Simulation summary

formula	case	functional	remark	minimum Hf–O bond length [angstrom]	longest Hf–O bond [angstrom]	d_Hf-H [angstrom]	Hf(surface)-Si(adsorbate) bond distance [angstrom]
HfO₂(001) (monoclinic, clean surface)	surface Hf atom (bonded to 5 O and H, and to Si of the adsorbate; 0.9 Å below the adsorbate-free surface's top heavy atom) beside intact adsorbed SiHMe3, coverage 0.95 per nm²	r2SCAN+rVV10	the surface is metastable, as it has a lower form; at best metastable, as a reacted form is lower	1.97	2.27	2.14	3.25